Calculations on Sc(CH$_3$)Br$_2$ adsorbed on the Al/Sc-terminated Al$_3$Sc(111) surface with rev-vdW-DF2 yield a smallest bond length between Sc of the adsorbate and Al of the surface of 2.82 angstrom, a minimum Sc-Sc bond length between adsorbate and surface of 3.51 angstrom, a smallest bond length between Br of the adsorbate and Sc of the surface of 2.77 angstrom, a smallest bond length between C of the adsorbate and Sc of the surface of 2.52 angstrom, an intra-adsorbate Sc–Br bond length of 2.66 angstrom and an intra-adsorbate Sc–C bond length of 2.27 angstrom. Calculations on N bound to a monovacancy in Ni (No. 225) (ferromagnetic, vacancies in equilibrium, under 1 bar each of NH3 and H2, if no compound forms) with r2SCAN on rescaled RPBE geometries (remark: not checked against measurements; this functional tends to overestimate metals' moments) yield a base-10 logarithm of the solid solubility of nitrogen at 100 °C in atoms per matrix atom of -36.2, a base-10 logarithm of the solid solubility of nitrogen at 400 °C in atoms per matrix atom of -19.2 and a base-10 logarithm of the solid solubility of nitrogen at 800 °C in atoms per matrix atom of -11.1. Calculations on a Ga atom (neighbours O at 1.85, 1.85 and 1.86 Å; H at 1.59 Å; nearest metal Ga at 3.22 Å; 1.59 Å from the defect) at an O vacancy holding one H (charge +1; as H on metal; the missing O was bonded to 2 In, 1 Ga and 1 Zn; nearest metals Ga at 1.9 Å, In at 2.4 Å, In at 2.5 Å, Zn at 2.6 Å and In at 3.4 Å) in amorphous InGaZnO_x (In/Ga/Zn molar ratio 3/1/1) with HSE06 ΔSCF on r2SCAN geometries (remark: not checked against measurements; a learned potential made the glass; without the cell's charged background, about 0.2 eV higher per unit of positive charge) yield a Ga 2p core-level binding energy shift relative to the Ga average in the defect-free film of 0.01 eV. Calculations on surface decomposition of SiBrN(CH$_3$)$_2$* to SiN(CH$_3$)$_2$* + Br* on the Si termination of TiSi$_2$(111) in the C54 phase with optB88-vdW//rev-vdW-DF2 (remark: not checked against measurements) yield a reaction energy for separately adsorbed reactants and products of 0.30 eV.